DFT results

DFT (PBE) predicts that a (010) slab of NiGe (nickel germanide) (Pmmn, #59) (slab thickness = 5.0 Å) has a calculated bandgap energy of 0.00 eV. PBE+D3 predicts that a N-on-O substitution (N(O)) in γ-LiAlO2 (doped with 6.25% nitrogen) has a total magnetization of the cell of 1 μ_B and a largest local spin magnetic moment μ_spin of 0.916 μ_B. PBE0@PBE gives SrMgF4 (strontium magnesium fluoride) (Cmc21, #36) a calculated lowest direct bandgap of 9.686 eV. DFT (PBEsol) predicts that a (100) slab of tetragonal YC2 (I4/mmm, #139) (slab thickness = 7.2 Å) has a work function φ of 3.38 eV. LDA+SOC gives an isolated sheet of MoSeTe (P63mc, #186) (thickness 1 layer) (remark: doubtful) an ionization energy of 4.91 eV. HSE06 hybrid DFT predicts that an isolated sheet of Si3H has a calculated largest eigenvalue gap in the neighborhood of the Fermi level of 1.533 eV and a calculated energy gap between occupied and unoccupied states of 1.533 eV. DFT (PBEsol) predicts that a (100) slab of TaVN2 (tantalum vanadium nitride) (Imm2, #44) (slab thickness = 4.3 Å) (remark: doubtful: it includes the strain energy of another functional's geometry) has a γ_surf of 3.58 J/m². DFT (PBE) predicts that InAl2PAs2 (Imm2) has a calculated bandgap energy of 1.14 eV.